SnInSb (space group P3m1, No. 156), uniaxially strained by +0.75% along [0001] by DFT-PBEsol -> volume 28.5 Å³ per atom
RhTlF6 (space group R-3, No. 148) by DFT-PBEsol -> volume 13.7 Å³ per atom
CoV (space group P21/m, No. 11) by hybrid DFT (HSE06) -> volume 11.3 Å³ per atom
CoAsO4 (space group C2/m, No. 12), -2.4% (100) biaxial strain by r²SCAN+rVV10 -> volume 9.9 Å³ per atom
SnBi2CaO6 (space group R3, No. 146), 6 GPa by AM05 -> volume 14.1 Å³ per atom
Cs2MgPbS4 (space group I-42m) by DFT-PBEsol -> volume 29.3 Å³ per atom
Mo2CrSi (space group Ama2, No. 40) by MACE-MPA-0 (machine-learned potential) -> volume 14.0 Å³ per atom
GaAgPd2 (space group P4/mmm, No. 123) by DFT-PBEsol -> volume 14.8 Å³ per atom
ordered Sn0.25Si0.75 (space group Imm2, No. 44), uniaxially strained by -0.8% along [001] by DFT (r2SCAN) -> volume 23.3 Å³ per atom
SnTiSr2O6 (space group I4/m, No. 87) by SOGGA -> volume 12.5 Å³ per atom
InSe2 (space group C2/m, No. 12) by r²SCAN+D3(BJ) -> volume 26.1 Å³ per atom
PtCo3Si8 (space group Pm-3m, No. 221) by DFT (r2SCAN) -> volume 13.3 Å³ per atom